First-principles data

Q: What does RPBE ΔSCF on r2SCAN+rVV10 geometries give for a Cl atom (bonded to Ti of the surface) of reacted SiMe2Cl2 (split into C2H6ClSi (on Ti) and Cl (on Ti)) on clean TiN(100) (surface coverage 0.86 nm⁻²) (remark: not checked against measurements; other products may be lower)?
A: The core-level Cl 2p3/2 binding-energy shift (relative to Cl bonded to Si in gaseous SiMe2Cl2, after adding the adsorbate-free surface's work function) is -5.07 eV.

Q: What does HSE06 ΔSCF on r2SCAN+rVV10 geometries give for a Cl atom (bonded to Zr, and to Hf of the surface; one of 2 alike) of intact adsorbed ZrCl4 on a-HfO2 with F coverage of 6.7 nm⁻² (surface coverage 0.84 nm⁻²) (remark: not checked against measurements; one small patch, and a learned potential made the glass; the surface is metastable, as it has a lower form; a bond of the surface opens)?
A: The core-level Cl 2p3/2 binding-energy shift (relative to Cl bonded to Zr in gaseous ZrCl4) is -1.07 eV.